Calculated properties

At the DFT-HSE06 level, Bi3Mn6Se2S (space group C2/m, no. 12) (remark: not the ground state) shows a calculated VBM–CBM gap of 0.00 eV.